## Pd3AuSb8 in R-3, (0001) surface, 3.8 Å film
mBEEF results
density of states within about 0.2 eV of the Fermi energy: 0.359 states/eV per atom

## Ge$_3$Te$_4$ in R$\bar{3}$m, atomically thin sheet, layer count 2
HSE results
remark: doubtful
density of states within about 0.2 eV of the Fermi energy: 0.497 states/eV per atom